Simulation summary

| Compound | Functional | Remark | Nearest-neighbour Ti_ads–Si_surf distance [Å] | Minimum Ti-Ti bond length between adsorbate and surface [Å] | Nearest-neighbour C_ads–Si_surf distance [Å] | Nearest-neighbour Cl_ads–Si_surf distance [Å] | Length of the Ti–C bond in the adsorbed state [Å] | max. C-H bond length (adsorbate) [Å] |
|---|---|---|---|---|---|---|---|---|
| Ti(CH3)Cl3 adspecies on the Si termination of C54 TiSi2(111) | rev-vdW-DF2 | some starts fell apart, so it may be short-lived | 2.71 | 2.75 | 1.96 | 2.33 | 2.61 | 1.11 |